Simulation summary

Within ωB97M(2) with measured sublimation enthalpies, the reaction Ru(EtCp)(dmpd)(g) + 28 H2O(g) → Ru(s) + 14 CO2(g) + 38 H2(g) (dmpd: 2,4-dimethylpentadienyl) (remark: the same calculation in ωB97M-V missed its lab check) is found to have a reaction enthalpy at 298 K of 11.98 eV.